DFT-r2SCAN predicts that orthorhombic Cu4Sc2YSi4 [Immm, no. 71] has a real part of the dielectric function at 633 nm of 9.4 and an imaginary part of the relative permittivity at 633 nm of 21.

DFT-r2SCAN predicts that orthorhombic Ga8Cu3La3 [Immm, no. 71] has a real part of the dielectric function at 633 nm of -1.1 and an imaginary part of the relative permittivity at 633 nm of 30.

DFT-r2SCAN gives tetragonal Ga4Cu4Sr [I4/m, no. 87] a real part of the dielectric function at 633 nm of -3.8 and an imaginary part of the relative permittivity at 633 nm of 31.

DFT-r2SCAN gives orthorhombic Al3RhMg [Pnma, no. 62] a real part of the dielectric function at 633 nm of -11 and an imaginary part of the relative permittivity at 633 nm of 24.